Computed values

magnesium cadmium zinc oxide MgCdZn2O4 (space group Pmm2) | DFT (LDA) | theoretical bandgap: 0.8 eV
CuPd2AuSn2 (space group P-3m1) | optB88-vdW | theoretical bandgap: 0.0 eV
Ga3PAsSb (space group Imm2) | GW (G0W0 from PBE) | theoretical bandgap: 1.0 eV
SnGeSiN4 (space group Pm), (001)-plane biaxial strain: -1% | DFT-PBE | theoretical bandgap: 1.5 eV
In2AlAs2Sb (space group Imm2), (010)-plane biaxial strain: -1.2% | DFT-PBEsol | theoretical bandgap: 0.0 eV
Y2HfGeO7 (space group Cm), at 10 GPa | DFT-PBE | theoretical bandgap: 2.2 eV
Al2GaN2As (space group P3m1) | DFT (LDA) | theoretical bandgap: 0.0 eV
lithium tantalum niobium sulfide Li2TaNbS6 (space group R3) | DFT-PBE | theoretical bandgap: 0.9 eV
hafnium tin oxide HfSn3O8 (space group P2/m), (001)-plane biaxial strain: -1.2% | PBE0@PBE | theoretical bandgap: 4.2 eV
Sn2SSe3 (space group P2/m) | HSE06@PBE | theoretical bandgap: 1.1 eV
BaPbTeSe (space group R3m), uniaxial [0001] strain of +0.5% | DFT-PBE | theoretical bandgap: 1.6 eV
GeSnO4 (space group Cmmm) | GW (G0W0 from PBEsol) | theoretical bandgap: 2.1 eV
scandium bismuth aluminum oxide Sc2BiAlO6 (space group R3) | WC | theoretical bandgap: 2.5 eV
GaAl3B2P6 (space group Cm), (100)-plane biaxial strain: -4.5% | PBEsol+D3(BJ) | theoretical bandgap: 0.4 eV
lithium titanium molybdenum oxide Li2TiMoO6 (space group R3) | DFT-HSE06 | theoretical bandgap: 4.6 eV
HfPtSe4 (space group P2/m), +2.4% biaxial strain in the (100) plane | DFT-HSE06 | theoretical bandgap: 0.5 eV